Calculated properties

PBE0@PBE gives Ge5SiP6 in Cm a theoretical energy band gap of 1.24 eV. optB88-vdW predicts that the neutral C_i defect in body-centered cubic elemental barium (32-atom cell, from the pure elements) (remark: doubtful: it includes the strain energy of another functional's geometry) has a formation energy E_f of 1.74 eV. Experiment gives SiC (cubic, F-43m) an ionisation energy of 7 eV (photoemission threshold). DFT-HSE06 gives a sheet of SiC in P-6m2 (1 layer) an ionization potential of 5.48 eV. SevenNet-l3i5 (machine-learned potential) gives the N_O defect in LaOH in P4/nmm (1 in 8) a substitution energy E_sub of 4.52 eV. DFT-PBE gives the neutral As_In defect (next to 4 P) in In3P2As in I-4m2 (30-atom cell, from the pure elements) (remark: doubtful) a formation energy E_f of 1.63 eV. PW91 gives AgLi3 in Fm-3m a V/N of 16.5 Å^3/atom. PET-MAD-S 1.6 (machine-learned potential) gives PbSnSSe in R3m a V/N of 27.1 Å^3/atom. PET-OMAD-S (machine-learned potential) gives Cd substituting for Mg (12-fold site) in Mg17La2 in P63/mmc (1 in 34) a substitution energy E_sub of -0.43 eV. PBE+D3(BJ) predicts that ordered MoS0.75Se0.5Te0.75 in P3m1 has a lattice parameter along the a axis of 3.306 Å and a c of 25.54 Å. rev-vdW-DF2 predicts that the Zn_Al defect in LuAl3 in P6_3/mmc (1 in 18) has an electronic density of states near the Fermi level (within about 0.4 eV) of 0.366 states/eV per atom. Experiment gives ZrO2 (phase not stated) a band gap of 5.8 eV (gate oxide). HSE06@PBE predicts that the (001) face of rutile-type zirconium(IV) oxide (8.1 Å film) has a theoretical energy band gap of 4.97 eV. DFT-PBE predicts that K5Ca2P3 in I4/mmm has an elastic constant C33 of 38.21 GPa, an elastic constant C44 of 11.95 GPa, a Poisson's ratio νH in the Hill approximation of 0.240, a speed of sound (longitudinal, polycrystalline) of 4.617 km/s, an isotropic aggregate VS of 2.701 km/s and a θD from elastic constants of 281.2 K. PBE+D3(BJ) predicts that As3P in Cm has an E_f of 0.06 eV/atom. DFT-PBEsol gives the (110) surface of W in Im-3m (6.7 Å film) an electronic density of states near the Fermi level (within about 0.2 eV) of 0.892 states/eV per atom. DFT-PBEsol gives Cs2TeSe4 in C2/m (remark: doubtful) a total (electronic + ionic) dielectric constant of 14.7. DFT-PBEsol gives ordered Ge0.125Si0.875 in Pm a lattice parameter along the a axis of 6.354 Å, a b of 3.844 Å, a c of 6.658 Å, a ρ of 2.749 g/cc, an average distance from each atom to its closest neighbor of 2.353 Å and a mean interatomic distance between germanium and its 4 nearest neighbouring atoms of 2.388 Å.